Compound & Case & Method & Remark & Result \\
\hline
self-trapped holes (a peroxide at charge +2) in amorphous Ga-Zn oxide (Ga:Zn = 2:1) & on atoms within a few Å of an O site at the top of the valence band, originally bonded to Ga at 1.82 Å, Zn at 1.90 Å, Zn at 1.93 Å, Fermi level at the conduction band minimum, against the perfect film & DD-PBE0 & a learned potential made the glass; not checked against measurements, and a related check on crystals missed; one site in one model & formation energy (charge +2) 6.25 eV \\
Al(CH$_3$)$_3$I/Mo(111) adsorption system & - & r2SCAN+rVV10//rev-vdW-DF2 & the same calculation in rev-vdW-DF2 missed its lab check & formation energy (against Al(s), CH4(g), HI(g) and H2(g)) -1.94 eV \\